At the HSE06+D3(BJ) level, trigonal S3 Se3 Sn2 Zr1 [P3m1] shows a m_e* of 0.59 m_e.
At the RPA@r²SCAN level, TaNbMoP3 [R3] shows an E_form of -0.90 eV atom⁻¹.